Crystal & System & Method & Mean bond length from Sr to the ligand's carbonyl O [Å] & Mean bond length from Sr to water [Å] & Number of hydrogen bonds donated to the outer waters & Number of hydrogen bonds accepted from the outer waters \\
\hline
aqueous [Sr(C5H7O2)(H2O)6]⁺ & dodecahedral, singlet, ligand bound by 2 carbonyl O; ligand, in any protonation state: acetylacetonate & B3LYP-D4/C-PCM with 12 explicit outer waters & 2.537 & 2.684 & 10 & 5 \\